InGaZnO4 in the amorphous phase, O atom (neighbours Ga at 1.87 Å (which has 5 O), Zn at 1.91 Å (4 O), In at 2.10 Å (5 O); 2.56 Å from the defect) at interstitial H (charge -1; as H on metal; nearest metals Zn at 1.6 Å, In at 2.0 Å, Zn at 2.5 Å, Zn at 2.5 Å and Ga at 3.0 Å) by DFT-r2SCAN (remark: such values missed their lab check; a learned potential made the glass; usually not the lowest form at this charge) -> C_Q (e²qQ/h) of ¹⁷O 4.25 MHz, quadrupolar asymmetry 0.72